DFT results

formula; symmetry; functional; average interband contribution to Im(ε) in the 800–2500 nm range
tetragonal Sc₄In; I4/m; DFT-r2SCAN; 34
orthorhombic SrCaAgSi₃; Fmmm; DFT-r2SCAN; 13
tetragonal Pa₂CoC₂; I4/mmm; DFT-r2SCAN; 23
Y2Bi2O; C2/m; r²SCAN+rVV10; 10
orthorhombic WNi₂Si₃; Pmc2₁; DFT-r2SCAN; 17
orthorhombic YMgAl₃; Cmcm; DFT-r2SCAN; 45
hexagonal Zr₂GaN; P6₃/mmc; DFT-r2SCAN; 26
trigonal Ag₇Au₃Sb; P3m1; DFT-r2SCAN; 55
CoAl3; P63/mmc; DFT-r2SCAN; 7.0
monoclinic Ca₂IrSb₂; C2/m; r²SCAN+rVV10; 18
orthorhombic AcThTe₆; Amm2; r²SCAN+rVV10; 7.9
CuAgAu; C2/m; DFT-r2SCAN; 27
CsCl-type LaMg; -; DFT-r2SCAN; 32
tetragonal WPt₂Ag; P4/mmm; DFT-r2SCAN; 49
BaCoZnGa2; P4/mmm; DFT-r2SCAN; 12
tetragonal Ni₂PtSi₂; P4/mbm; DFT-r2SCAN; 28